Computed values

compound & space group & case & functional & remark & result \\
\hline
zinc-blende GaAs & F-43m & Sn on Ga's site next to interstitial H, charge 0, atom: As with 3 Ga at 2.45 Å and 1 Sn at 2.83 Å, 2.8 Å from the defect & HSE06 ΔSCF on r2SCAN geometries & such values missed their lab check; one k-point can split like atoms by about 0.3 eV & ΔE_B(As 3d) relative to the perfect crystal -0.25 eV \\
H_i in amorphous InGaZnO4 with a low mass density of 4.75 g/cm³ & - & E_F at CBM, ½H2 as reference state, 168-atom structure no. 2 & r2SCAN & a learned potential made the glass; the activation energy is too high, to judge by measurements & E_f + E_m (lowest formation energy, long-range migration barrier), q = +1 0.43 eV \\
beta-Ga2O3 (010) (clean surface) & - & Cl atom (in Cl3Zr; bonded to Zr) of reacted ZrCl4 (split into Cl3Zr (on Ga and O) and Cl (on Ga)), surface coverage 0.73 nm⁻² & r2SCAN on r2SCAN+rVV10 geometries & the surface is metastable, as it has a lower form; other products may be lower & Bader effective charge of chlorine in the ground state -0.63 e; Bader charge of Cl with the core hole (hole charge included) 0.09 e; extra electrons in the adsorbate's Bader volumes with the core hole relative to the ground state (overestimate of charge transfer) 0.30 \\
amorphous Ga-Zn oxide (Ga:Zn = 1:2) & - & O atom (of a hydroxyl; neighbours Ga at 1.92 Å (which has 4 O), Zn at 2.01 Å (4 O), Zn at 2.28 Å (5 O); H at 1.025 Å; 1.02 Å from the defect) at interstitial H (charge +1; as a hydroxyl; nearest metals Ga at 2.2 Å, Ga at 2.4 Å, Zn at 2.5 Å, Zn at 2.7 Å and Zn at 2.9 Å) & LAK with a full core hole on r2SCAN geometries & such values missed their lab check; a learned potential made the glass & ΔE_onset (O K-edge XAS, relative to the same atom without the defect) 1.68 eV; centre-of-gravity shift of the O K-edge absorption spectrum with respect to the same atom in the defect-free cell 0.76 eV \\
IrAl3 & P63/mmc & freestanding NW (wire axis ∥ [10-10], D = 0.79 nm), longitudinal transport at 300 K, one 24-atom Al18Ir6 unit per period & PBEsol on rescaled r2SCAN geometries & not checked against measurements & G_ball 3.72 G₀; area-normalized ballistic conductance 0.582 ×10¹⁵ S/m²; area-normalized ballistic conductance relative to bulk 2.20; fraction of bulk conductivity at the same constant scattering time 1.49 \\
clean nickel (111) surface & - & ordered monolayer of the amine C8H19N (R-NH2 → RNH2*, R = octyl), 1-molecule cell, 3.85 molecules/nm² & optB88-vdW on rev-vdW-DF2 geometries & not checked against measurements; uncertain by about 0.2 μB & spin moment of the ferromagnetic slab after coating minus that before -0.2 μB per molecule \\
a single Mn adatom at a close-packed step of V(110) & - & - & transition-state theory on r2SCAN+rVV10 with PBEsol's prefactor & this method missed its lab check on barriers; the program warned about an electronic state; functionals disagree on its spin & downhill hop rate across the step edge, per path, 25 °C 0.00015 s⁻¹; downhill hop rate across the step edge, per path, 100 °C 0.37 s⁻¹; downhill hop rate across the step edge, per path, 250 °C 2800 s⁻¹; downhill hop rate across the step edge, per path, 400 °C 400000 s⁻¹ \\
reaction Ru(C2H5)Cp(CO)2* → Ru(CH3CH)Cp(CO)2* + H* on Ru(10-15) precovered with 8.9 O per nm² & - & simulation cell of 1.69 nm² in the surface plane & harmonic transition-state theory on r2SCAN+rVV10//rev-vdW-DF2 & the same calculation in rev-vdW-DF2 missed its lab check on clean surfaces' barriers; the layer has a lower arrangement that the search missed; the layer rearranges into a higher form than its reference, and a lower one may exist; the search may have missed a lower arrangement of the layer; any barrier to entering the layer is left out; may be too fast, as any rise to the separated fragments isn't counted & log10 of the unblocked reaction probability per gas-surface encounter at 300 °C (no blocking by the layer) 0.0 \\
a-InGaO (In:Ga = 1:2) & - & 48 Ga atoms, non-defective cell, melt-quench realization 5 & r2SCAN with semicore states & such values missed their lab check; a learned potential made the glass & mean absolute ⁷¹Ga quadrupolar coupling constant C_Q over all sites 17.2 MHz; magnitude of the ⁷¹Ga quadrupole coupling constant C_Q averaged over the 21 atoms with 4 O nearest neighbors 18.0 MHz; magnitude of the ⁷¹Ga quadrupole coupling constant C_Q averaged over the 27 atoms with 5 O nearest neighbors 16.5 MHz \\
Y single atom on free-standing 1H-phase MoS2 monolayer with one Re dopant occupying one Mo site & - & - & RPBE on r2SCAN+rVV10 geometries & not checked against measurements; a trap on the path costs more to leave & through-plane migration barrier across the sheet from the landing site 3.96 eV \\
α-cristobalite SiO2(101) surface with 2.4 trimethylsiloxy groups/nm² and 2.4 OH/nm² & - & etch step (*O)Si(CH3)3 + HF(g) + HF(g) → (*O)SiF(CH3)2 + CH4(g) + HF(g) (HF replacing CH3, with a second HF as the proton's relay), lateral cell area of 1.63 nm² & HSE06-D3(BJ)//r2SCAN+rVV10 & r2SCAN+rVV10 missed its lab check on barriers; a higher saddle may lie on the way & ΔE‡ relative to the adsorbed state 2.03 eV; transition-state energy relative to the separated reactants 0.74 eV; reverse barrier from the adsorbed products 2.81 eV; overall barrier including desorption (largest rise from any state to a later one) 2.03 eV \\
(0001) face of β-Si3N4 bearing 6.0 NH2 and 6.0 NH per 100 Å² & - & reaction N-H* + Al(OMe)3 → N-Al(OMe)2* + MeOH (first ligand exchange), periodic cell with a 1.50 nm² cross section & transition-state theory on HSE06-D3(BJ)//r2SCAN+rVV10 with a ωB97M-V cluster correction & r2SCAN+rVV10 missed its lab check on barriers; a higher saddle may lie on the way; a lower path may exist & log10 of the first-order rate constant in s⁻¹ for barrier crossing from the adsorbed state at 100 °C -9.7; log10 of the first-order rate constant in s⁻¹ for barrier crossing from the adsorbed state at 200 °C -5.3; log10 of the first-order rate constant in s⁻¹ for barrier crossing from the adsorbed state at 300 °C -2.5; log10 of the first-order rate constant in s⁻¹ for barrier crossing from the adsorbed state at 400 °C -0.5 \\
a single S adatom on monolayer MoTe2 & - & - & transition-state theory on rev-vdW-DF2 & the same calculation in r2SCAN+rVV10 missed its lab check on barriers; assumes that the spin changes freely along the path; the prefactor is assumed, and may be tenfold off & site-to-site jump frequency per path along the easiest direction at 25 °C 5.1e-06 s⁻¹; site-to-site jump frequency per path along the easiest direction at 100 °C 0.027 s⁻¹; site-to-site jump frequency per path along the easiest direction at 250 °C 540 s⁻¹; site-to-site jump frequency per path along the easiest direction at 400 °C 140000 s⁻¹ \\
lead-doped silicon (Fd-3m) with a substitutional dopant concentration of 3.9×10²⁰ cm⁻³ (0.781 at.%) & - & periodic dopants in the neutral charge state, lattice vectors of the r2SCAN-relaxed undoped host, spin-orbit effects omitted & r2SCAN & not checked against measurements & VBM shift upon doping, with host-core alignment 0.039 eV; spectral weight P_Km(k) of the valence band edge state 95 %; fraction of the valence band edge state on lead 3.4 %; ΔE_C on doping (host-core aligned) -0.002 eV; band-unfolding weight of the CBM state 98 %; CBM weight on Pb 1.2 % \\
protolytic equilibrium [TaO(C2H4NO2)2(OH)(H2O)] ⇌ [TaO(C2H4NO2)2(OH)2]⁻ + H⁺ in aqueous medium & - & ligand, in any protonation state: glycinate & LC-ωPBE-D3(BJ)/SMD//B3LYP-D4 with no outer waters and a literature proton hydration energy & the same calculation in ωB97M-V/SMD missed its lab check; the method's mean absolute error on like measurements is 4.1 log units & acidity constant pK_a at 25 °C 9.6 \\
bare InAs(110) & - & Mo atom (in ClMoO2; bonded to 2 O and Cl, and to As of the surface) of the adsorbed product of the step MoO2Cl2 → MoO2Cl* + Cl*, coverage 0.64 per nm² & HSE06 ΔSCF on r2SCAN+rVV10 geometries & its lab check passed, but had no case like this; its calibration, in a metal, may not carry over; the product may have lower forms; less sure, as electrons probably drifted into a level that the hole pulls down; functionals disagree widely; less sure for a transition metal in a compound & Mo 3d5/2 core-level binding energy (CLBE, from the surface's pre-adsorption vacuum level, aligned to one measured peak) 236.29 eV \\
AlN (P63mc) at a doping level of 1.3×10²¹ cm⁻³ (2.78% substitution of Al by Sn) & - & periodic dopants in the neutral charge state, lattice vectors of the r2SCAN-relaxed undoped host, spin-orbit effects omitted & TASK on r2SCAN geometries & not checked against measurements; the conduction band edge is ill-defined & spin-down (minority) shift on doping of the lowest branch of the split conduction band edge -1.123 eV; spectral weight of the lowest minority-spin CBM-derived level 38 %; shift of the second-lowest minority-spin CBM-derived level upon doping 0.380 eV; spectral weight of the second-lowest-energy component of the split conduction band minimum in the minority-spin channel 60 % \\
SiH2CH3 adsorbed on Ni/Si-terminated NiSi(111) precovered with 1.9 (EtCp) per nm² & - & 1.54 nm² cell & r2SCAN+rVV10//rev-vdW-DF2 & the same calculation in rev-vdW-DF2 missed its lab check on clean surfaces; the clean surface's cell may differ in width & weakening of adsorption relative to the clean surface (positive if weaker) 0.06 eV \\
corundum (Al2O3) & - & N_O defect, total spin moment of 1 μB in the +2 charge state and 0 μB in the +1 charge state & r2SCAN & the spin is unsure; this method missed its lab check & (+1/+2) level relative to the valence band maximum 0.34 eV; (+1/+2) level's depth below the conduction band minimum 6.81 eV \\
an extra Au atom in organosilicate glass (SiCOH) with CH2 as a quarter of its bridges & - & charge 0, mean over cells' lowest sites & r2SCAN & the glass is a bond-switching model & Bader charge on the Au atom -0.15 e; net magnetic moment (spin) 1 μ_B \\
MgZnO2 (Pmc21) with W on 6.25% of the Mg sites (1.3×10²¹ cm⁻³) & - & ordered alloy, periodic array of neutral dopants, at the undoped r2SCAN lattice, site symmetry m, no spin-orbit coupling & LAK on r2SCAN geometries & not checked against measurements; another form is close in energy, and other methods may prefer it & VBM shift upon doping, with host-core alignment -0.034 eV; spectral weight P_Km(k) of the valence band edge state 86 %; fraction of the valence band edge state on tungsten 0.1 %; valence band edge spin splitting (minority minus majority) 0.004 eV \\
a shorted capacitor of monoclinic (P21/c) HfO2 (001) between O-ended IrO2(100) electrodes & - & 8 cation planes thick, clamped to the polar phase's lattice, twofold axis a along the polar phase's long axis, rutile IrO2 strained to fit the film, abrupt single-domain model, at the narrower of its two interfaces & r2SCAN+rVV10 & not checked against measurements; the electrode is strained by up to 5.1%; an electrode reconstructed; the film reconstructed here & number of contacts per unit area between film O and electrode Ir atoms 8.9 per nm²; min. contact length (film O to electrode Ir) 1.95 Å; mean interfacial bond length between film O and electrode Ir 2.06 Å; number of contacts per unit area between film Hf and electrode O atoms 10.2 per nm²; min. contact length (film Hf to electrode O) 2.02 Å; mean interfacial bond length between film Hf and electrode O 2.22 Å \\
CHCN on the Al-terminated (100) surface of NiAl & - & - & rev-vdW-DF2 & - & nearest-neighbour C_ads–Al_surf distance 2.17 Å; nearest-neighbour N_ads–Al_surf distance 2.07 Å; C–H bond length in the adsorbate 1.09 Å; intra-adsorbate C–C bond length 1.34 Å; C–N bond length in the adsorbate 1.23 Å \\
m-HfO2 & - & Nb_Hf-Si_Hf associate, charge -1, C1 symmetry, atom: the defect's Si, with 5 O as neighbours & PBEsol at r2SCAN's lattice & - & highest single-atom vibrational wavenumber with all other atoms frozen 508 1/cm \\